Simulation summary

## AlPtTi [P63/mmc, No. 194]
revTPSS results
electronic density of states near the Fermi level (within about 0.4 eV): 0.745 states/eV per atom

## Mo2V2S5Se3 [P1]
HSE06+D3(BJ) results
remark: doubtful: a missing or small moment may come from starting with too little spin, or none
electronic density of states near the Fermi level (within about 0.4 eV): 0.343 states/eV per atom

## Ga2O9Sr3Ta [P-3m1, No. 164], neutral Va_Ga center, 30-atom simulation cell
r2SCAN results
electronic density of states near the Fermi level (within about 0.4 eV): 0.723 states/eV per atom

## Co6IrNi5 [Cmmm, No. 65], neutral Va_Co center (next to 4 Co, 1 Ir and 7 Ni), 36-atom simulation cell
PBEsol results
electronic density of states near the Fermi level (within about 0.4 eV): 1.234 states/eV per atom
DOS spin polarization near EF: -47.33 %
cell spin magnetic moment: 39.27 μ_B
maximum spin magnetic moment on a single atom: 1.765 μ_B